First-principles data

Crystal & System & Theory & Remark & Result \\
\hline
the reaction CCHCHCO* → CHCHC* + CO* on Ir(211) & - & harmonic transition-state theory on optB88-vdW//rev-vdW-DF2 & the same calculation in rev-vdW-DF2 missed its lab check on barriers & 200 °C forward rate constant, log10(k/s⁻¹) 9.5; 300 °C forward rate constant, log10(k/s⁻¹) 10.2; 400 °C forward rate constant, log10(k/s⁻¹) 10.7; common logarithm of the rate constant of the back reaction in s⁻¹ per site, at 300 °C and unit coverages -1.6 \\
cyclo[C(CHC)CHCHCHCH](ads) + O(ads) → cyclo[C(CHC)CCHCHCH](ads) + OH(ads) on Ru(0001) & - & harmonic transition-state theory on r²SCAN+rVV10//rev-vdW-DF2 & the same calculation in rev-vdW-DF2 missed its lab check on barriers & common logarithm of the rate constant of the forward reaction in s⁻¹ per site, at 200 °C and unit coverages -7.7; common logarithm of the rate constant of the forward reaction in s⁻¹ per site, at 300 °C and unit coverages -4.1; common logarithm of the rate constant of the forward reaction in s⁻¹ per site, at 400 °C and unit coverages -1.6; common logarithm of the rate constant of the back reaction in s⁻¹ per site, at 300 °C and unit coverages 7.4 \\
the reaction Ti(NH3)(Cp)* → Ti(NH3)* + (Cp)* on N/Ti-terminated TiN(100) & - & harmonic transition-state theory on optB88-vdW//rev-vdW-DF2 & the same calculation in rev-vdW-DF2 missed its lab check on barriers & 200 °C forward rate constant, log10(k/s⁻¹) -6.2; 300 °C forward rate constant, log10(k/s⁻¹) -2.7; 400 °C forward rate constant, log10(k/s⁻¹) -0.3; common logarithm of the rate constant of the back reaction in s⁻¹ per site, at 300 °C and unit coverages 10.0 \\
Al(iPr-amd)Cl2* → AlCl2* + iPr-amd* on Al/Co-terminated CoAl(110) & iPr-amd: N,N'-diisopropylacetamidinate & harmonic transition-state theory on optB88-vdW//rev-vdW-DF2 & the same calculation in rev-vdW-DF2 missed its lab check on barriers; the program warned about an electronic state & 200 °C forward rate constant, log10(k/s⁻¹) 12.1; 300 °C forward rate constant, log10(k/s⁻¹) 12.2; 400 °C forward rate constant, log10(k/s⁻¹) 12.3 \\
elementary step CH2CC* → CHCC* + H* on the Si-terminated (011) surface of PtSi (axes b < a < c) & - & harmonic transition-state theory on r²SCAN+rVV10//rev-vdW-DF2 & the same calculation in rev-vdW-DF2 missed its lab check on barriers; the barrier may be too low, as DFT didn't follow the whole path & 200 °C forward rate constant, log10(k/s⁻¹) -4.8; 300 °C forward rate constant, log10(k/s⁻¹) -1.7; 400 °C forward rate constant, log10(k/s⁻¹) 0.5; common logarithm of the rate constant of the back reaction in s⁻¹ per site, at 300 °C and unit coverages 3.3 \\
splitting of SiH2N(CH3)2* into N(CH3)2* and SiH2* on the CoSi2(111) surface with silicon as the outermost layer & - & harmonic transition-state theory on rev-vdW-DF2 & this method missed its lab check on barriers & 200 °C forward rate constant, log10(k/s⁻¹) 5.8; 300 °C forward rate constant, log10(k/s⁻¹) 7.1; 400 °C forward rate constant, log10(k/s⁻¹) 8.1; common logarithm of the rate constant of the back reaction in s⁻¹ per site, at 300 °C and unit coverages 9.4 \\
decomposition of surface-bound MoO(C6H6) to surface-bound Mo(C6H6) and oxygen adatom on Mo(110) & - & harmonic transition-state theory on r²SCAN+rVV10//rev-vdW-DF2 & the same calculation in rev-vdW-DF2 missed its lab check on barriers; the saddle has no imaginary mode on a rigid slab; the barrier may be too low, as DFT didn't follow the whole path & 200 °C forward rate constant, log10(k/s⁻¹) 3.3; 300 °C forward rate constant, log10(k/s⁻¹) 5.0; 400 °C forward rate constant, log10(k/s⁻¹) 6.2; common logarithm of the rate constant of the back reaction in s⁻¹ per site, at 300 °C and unit coverages 3.7 \\
the reaction Mo(N(CH3)2)* + H* → Mo* + HN(CH3)2* on Si-terminated hexagonal MoSi2(10-11) & - & harmonic transition-state theory on rev-vdW-DF2 & this method missed its lab check on barriers; the saddle is only one stage's, and another may be higher; DFT didn't follow the whole path & common logarithm of the rate constant of the forward reaction in s⁻¹ per site, at 200 °C and unit coverages -4.9; common logarithm of the rate constant of the forward reaction in s⁻¹ per site, at 300 °C and unit coverages -1.8; common logarithm of the rate constant of the forward reaction in s⁻¹ per site, at 400 °C and unit coverages 0.3; common logarithm of the rate constant of the back reaction in s⁻¹ per site, at 300 °C and unit coverages 6.2 \\
elementary step *SiI2OC(CH3)(CHC(CH3)(O)) → *acac + *SiI2 over RuSi(110) (CsCl-type, Ru/Si-terminated) & acac: acetylacetonate & harmonic transition-state theory on r²SCAN+rVV10//rev-vdW-DF2 & the same calculation in rev-vdW-DF2 missed its lab check on barriers & 200 °C forward rate constant, log10(k/s⁻¹) -0.8; 300 °C forward rate constant, log10(k/s⁻¹) 1.5; 400 °C forward rate constant, log10(k/s⁻¹) 3.1; common logarithm of the rate constant of the back reaction in s⁻¹ per site, at 300 °C and unit coverages 9.6 \\
the reaction SiF3I* → SiF3* + I* on Si-terminated NiSi2(111) & - & harmonic transition-state theory on rev-vdW-DF2 & this method missed its lab check on barriers & 200 °C forward rate constant, log10(k/s⁻¹) 8.6; 300 °C forward rate constant, log10(k/s⁻¹) 9.2; 400 °C forward rate constant, log10(k/s⁻¹) 9.7; common logarithm of the rate constant of the back reaction in s⁻¹ per site, at 300 °C and unit coverages 0.2; log10 γ at 300 °C, γ = reaction probability per gas-surface collision -4.5 \\
the reaction Al(C2H5)3I* → Al(C2H5)3* + I* on Al-terminated θ-CuAl2(001) & - & harmonic transition-state theory on RPBE//rev-vdW-DF2 & only an estimate, as no saddle converged & 200 °C forward rate constant, log10(k/s⁻¹) 8.8; 300 °C forward rate constant, log10(k/s⁻¹) 9.5; 400 °C forward rate constant, log10(k/s⁻¹) 10.0; common logarithm of the rate constant of the back reaction in s⁻¹ per site, at 300 °C and unit coverages 10.3 \\
the reaction RhCl(PF3)2* + H* → Rh(PF3)2* + HCl* on Si-terminated MnP-type RhSi(011) (axes b < a < c) & - & harmonic transition-state theory on optB88-vdW//rev-vdW-DF2 & the same calculation in rev-vdW-DF2 missed its lab check on barriers & common logarithm of the rate constant of the forward reaction in s⁻¹ per site, at 200 °C and unit coverages -0.4; common logarithm of the rate constant of the forward reaction in s⁻¹ per site, at 300 °C and unit coverages 2.0; common logarithm of the rate constant of the forward reaction in s⁻¹ per site, at 400 °C and unit coverages 3.8; common logarithm of the rate constant of the back reaction in s⁻¹ per site, at 300 °C and unit coverages 7.9 \\
Rh(CH2CHCH2)(CO)2* + H* -> Rh(CO)2* + CH3CHCH2* on Rh (211) & - & harmonic transition-state theory on r²SCAN+rVV10//rev-vdW-DF2 & the same calculation in rev-vdW-DF2 missed its lab check on barriers; the saddle is only one stage's, and another may be higher; DFT didn't follow the whole path; the slab's lower magnetic state isn't used & common logarithm of the rate constant of the forward reaction in s⁻¹ per site, at 200 °C and unit coverages 1.7; common logarithm of the rate constant of the forward reaction in s⁻¹ per site, at 300 °C and unit coverages 3.7; common logarithm of the rate constant of the forward reaction in s⁻¹ per site, at 400 °C and unit coverages 5.1; common logarithm of the rate constant of the back reaction in s⁻¹ per site, at 300 °C and unit coverages 5.5 \\
decomposition of surface-bound CH3CH(CH)NC(CH3)NCH(CH)CH3 to surface-bound CH3CH(C)NC(CH3)NCH(CH)CH3 and hydrogen adatom on Co(0001) & - & harmonic transition-state theory on RPBE//rev-vdW-DF2 & - & 200 °C forward rate constant, log10(k/s⁻¹) 8.7; 300 °C forward rate constant, log10(k/s⁻¹) 9.5; 400 °C forward rate constant, log10(k/s⁻¹) 10.1; common logarithm of the rate constant of the back reaction in s⁻¹ per site, at 300 °C and unit coverages 7.8 \\
decomposition of surface-bound HN(CH3)2 to surface-bound CH3NHCH2 and hydrogen adatom on Cu(111) & - & harmonic transition-state theory on rev-vdW-DF2 & this method missed its lab check on barriers & 200 °C forward rate constant, log10(k/s⁻¹) 1.5; 300 °C forward rate constant, log10(k/s⁻¹) 3.6; 400 °C forward rate constant, log10(k/s⁻¹) 5.1; common logarithm of the rate constant of the back reaction in s⁻¹ per site, at 300 °C and unit coverages 10.2; log10 γ at 300 °C, γ = reaction probability per gas-surface collision -6.2 \\
reaction between adsorbed Al(N(CH3)2)2 and adsorbed TiF4 yielding Al(N(CH3)2)2F and TiF3 adsorbates on aluminum-terminated Al3Ti(110) & - & harmonic transition-state theory on optB88-vdW//rev-vdW-DF2 & the same calculation in rev-vdW-DF2 missed its lab check on barriers & common logarithm of the rate constant of the forward reaction in s⁻¹ per site, at 200 °C and unit coverages 7.3; common logarithm of the rate constant of the forward reaction in s⁻¹ per site, at 300 °C and unit coverages 8.3; common logarithm of the rate constant of the forward reaction in s⁻¹ per site, at 400 °C and unit coverages 9.0; common logarithm of the rate constant of the back reaction in s⁻¹ per site, at 300 °C and unit coverages 11.5 \\